a-SiO2 (4.1 OH/nm²), band of the antisymmetric C-H stretch of CH3 bonded to O (6 modes per cell) at the reacting site after the step O-H* + Si(nPr)(OMe)3 → O-Si(OMe)3* + C3H8, in-plane cell area of 1.5 nm² | r²SCAN+rVV10 (remark: such values missed their lab check in r2SCAN+rVV10; one small patch, and a learned potential made the glass; the product may have lower forms) | lowest harmonic frequency in the band: 3076 cm^-1 | ω_harm (highest mode of the band): 3132 cm^-1 | ω_harm for an E-field along the surface normal: 3111 cm^-1 | harmonic frequency for in-plane polarization: 3091 cm^-1
clean Ir(111) surface, band of the bend of CH bonded to two C and Ru (mixed with the C-C stretch of CH bonded to two C and Ru; twist of CH2 bonded to two C; the 2nd highest in wavenumber of 5 such; 4 modes per cell) at the reacting site after the step Ru(EtCp)2 → C14H17Ru* + H* (Ru(EtCp)2 dissociates at a C-H bond of an ethyl's CH3), in-plane cell area of 1.0 nm² | r²SCAN+rVV10 (remark: such values missed their lab check in r2SCAN+rVV10; the product may have lower forms) | lowest harmonic frequency in the band: 1227 cm^-1 | ω_harm (highest mode of the band): 1282 cm^-1